AgGeSbO5 (space group C2/c) | r²SCAN | electron density of states mass: 0.32 m_e | effective density of conduction states at 300 K: 4.4e+18 per cm³ | distance to the next conduction band: 3.20 eV | hole mass: 6.9 m_e | hole density of states mass: 6.8 m_e | effective density of valence states at 300 K: 4.4e+20 per cm³
TmCo2Ge2 (space group I4/mmm) | r²SCAN | states at the Fermi level: 0.34 per eV per atom
Y2Bi (space group P4/nmm) | r²SCAN+rVV10 | wavelength (dip in reflectance): 690 nm | reflectance (dip in reflectance): 36 %
UP2S7 (space group Fddd) | r²SCAN+rVV10 | nearest neighbours (P–S): 2.00 Å | nearest neighbours (U–S): 2.81 Å
MnHf4(PO4)6 (space group R-3) | r²SCAN+U | site moments (Mn): 4.41 μB
Ba3Fe2NpO9 (space group P-3m1) | r²SCAN+U | magnetic moment: 0.00 μB/atom
magnetoplumbite-type CaAl12O19 | r²SCAN | electrons per atom (filled shells, Al 3p): 0.7 | band centre from the valence band top (filled shells, Al 3p): -4.42 eV | electrons per atom (filled shells, O 2p): 5.2 | band centre from the valence band top (filled shells, O 2p): -3.22 eV
Na8Fe2O7 (space group P21/c) | r²SCAN+U | hole mass (along c): 8.0 m_e | hole mass (along b): 44 m_e